Calculated properties

According to LAK + Boltzmann transport with a constant mean free path, B2 ScCu (r2SCAN-relaxed structure) (remark: the same calculation in r2SCAN missed its lab check) has an apparent Hall density at T = 295 K based on the magnitude of the average R_H of 16.3 ×10²² cm⁻³ and a μ_Hall/ℓ (T = 295 K, MFP ℓ in nm) of 0.432 cm²/(V s).

According to r²SCAN + spin-orbit coupling + Boltzmann transport with a constant mean free path, PdPb2 (I4/mcm) (r2SCAN-relaxed structure) (remark: the same calculation in r2SCAN missed its lab check) has an apparent Hall density at T = 295 K based on the magnitude of the average R_H of 9.76 ×10²² cm⁻³ and a μ_Hall/ℓ (T = 295 K, MFP ℓ in nm) of 0.448 cm²/(V s).

According to r²SCAN + Boltzmann transport with a constant mean free path, ThCr2Si2-type LaPd2As2 (r2SCAN-relaxed structure) (remark: this method missed its lab check) has an apparent Hall density at T = 295 K based on the magnitude of the average R_H of 1.82 ×10²² cm⁻³ and a μ_Hall/ℓ (T = 295 K, MFP ℓ in nm) of 1.81 cm²/(V s).

According to PBEsol + Boltzmann transport with a constant mean free path, CrB-type vanadium monoboride (Cmcm) (r2SCAN cell and atomic positions, with b > a > c) (remark: the same calculation in r2SCAN missed its lab check) has an apparent Hall density at T = 295 K based on the magnitude of the average R_H of 1.14 ×10²² cm⁻³ and a μ_Hall/ℓ (T = 295 K, MFP ℓ in nm) of 4.25 cm²/(V s).

At the PBEsol + Boltzmann transport with a constant mean free path level, Ta2N (P-3m1) (r2SCAN structure) (remark: the same calculation in r2SCAN missed its lab check) shows an apparent Hall density at T = 295 K based on the magnitude of the average R_H of 7.94 ×10²² cm⁻³ and a μ_Hall/ℓ (T = 295 K, MFP ℓ in nm) of 0.797 cm²/(V s).

According to HSE06 + Boltzmann transport with a constant mean free path, LuAu3Al7 (R-3c) (r2SCAN structure) (remark: the same calculation in r2SCAN missed its lab check; so anisotropic that a polycrystal's value can lie far from the mean) has an apparent Hall density at T = 295 K based on the magnitude of the average R_H of 0.671 ×10²² cm⁻³ and a μ_Hall/ℓ (T = 295 K, MFP ℓ in nm) of 3.35 cm²/(V s).

According to HSE06 + Boltzmann transport with a constant mean free path, BaIr2P2 (I4/mmm) (r2SCAN-relaxed structure) (remark: the same calculation in r2SCAN missed its lab check) has an apparent Hall density at T = 295 K based on the magnitude of the average R_H of 69.9 ×10²² cm⁻³ and a μ_Hall/ℓ (T = 295 K, MFP ℓ in nm) of 0.0585 cm²/(V s).

According to PBEsol + Boltzmann transport with a constant mean free path, YNiIn (P-62m) (r2SCAN structure) (remark: the same calculation in r2SCAN missed its lab check; so anisotropic that a polycrystal's value can lie far from the mean) has an apparent Hall density at T = 295 K based on the magnitude of the average R_H of 2.20 ×10²² cm⁻³ and a μ_Hall/ℓ (T = 295 K, MFP ℓ in nm) of 2.02 cm²/(V s).

According to LAK + Boltzmann transport with a constant mean free path, YAgSb2 (P4/nmm) (r2SCAN-relaxed structure) (remark: the same calculation in r2SCAN missed its lab check; may not be converged; so anisotropic that a polycrystal's value can lie far from the mean) has an apparent Hall density at T = 295 K based on the magnitude of the average R_H of 3.51 ×10²² cm⁻³ and a μ_Hall/ℓ (T = 295 K, MFP ℓ in nm) of 0.731 cm²/(V s).

At the PBEsol + Boltzmann transport with a constant mean free path level, Sc2RuIn (P4/mmm) (r2SCAN-relaxed structure) (remark: the same calculation in r2SCAN missed its lab check) shows an apparent Hall density at T = 295 K based on the magnitude of the average R_H of 1.24 ×10²² cm⁻³ and a μ_Hall/ℓ (T = 295 K, MFP ℓ in nm) of 2.88 cm²/(V s).

At the LAK + Boltzmann transport with a constant mean free path level, FeB-type YPt (Pnma) (structure optimized with r2SCAN, axes chosen so that a > c > b) (remark: the same calculation in r2SCAN missed its lab check) shows an apparent Hall density at T = 295 K based on the magnitude of the average R_H of 37.7 ×10²² cm⁻³ and a μ_Hall/ℓ (T = 295 K, MFP ℓ in nm) of 0.101 cm²/(V s).

At the r²SCAN + spin-orbit coupling + Boltzmann transport with a constant mean free path level, LaOsGe3 (I4mm) (r2SCAN-relaxed structure) (remark: the same calculation in r2SCAN missed its lab check) shows an apparent Hall density at T = 295 K based on the magnitude of the average R_H of 5.87 ×10²² cm⁻³ and a μ_Hall/ℓ (T = 295 K, MFP ℓ in nm) of 0.524 cm²/(V s).

At the HSE06 + Boltzmann transport with a constant mean free path level, LuPd3 (Pm-3m) (r2SCAN-relaxed structure) (remark: the same calculation in r2SCAN missed its lab check) shows an apparent Hall density at T = 295 K based on the magnitude of the average R_H of 4.51 ×10²² cm⁻³ and a μ_Hall/ℓ (T = 295 K, MFP ℓ in nm) of 0.873 cm²/(V s).

At the HSE06 + Boltzmann transport with a constant mean free path level, LuCoGe2 (Cmcm) (r²SCAN geometry, a < c < b setting) (remark: the same calculation in r2SCAN missed its lab check; so anisotropic that a polycrystal's value can lie far from the mean) shows an apparent Hall density at T = 295 K based on the magnitude of the average R_H of 4.45 ×10²² cm⁻³ and a μ_Hall/ℓ (T = 295 K, MFP ℓ in nm) of 1.05 cm²/(V s).

At the PBEsol + Boltzmann transport with a constant mean free path level, LiIr3 (Imm2) (r²SCAN geometry, a < c < b setting) (remark: the same calculation in r2SCAN missed its lab check) shows an apparent Hall density at T = 295 K based on the magnitude of the average R_H of 4.44 ×10²² cm⁻³ and a μ_Hall/ℓ (T = 295 K, MFP ℓ in nm) of 1.83 cm²/(V s).

According to r²SCAN + Boltzmann transport with a constant mean free path, Sc3Ni2Si3 (Cmcm) (r²SCAN geometry, a < b < c setting) (remark: this method missed its lab check) has an apparent Hall density at T = 295 K based on the magnitude of the average R_H of 1.83 ×10²² cm⁻³ and a μ_Hall/ℓ (T = 295 K, MFP ℓ in nm) of 1.23 cm²/(V s).